Computed values

Within r²SCAN+SOC, Cd substituting for Ga (CdGa) in CaZn₂GaSi [I4̄m2, no. 119] (1 in 5) is found to have a mean density of states in a window of roughly ±0.4 eV centred on EF of 0.249 states/eV per atom.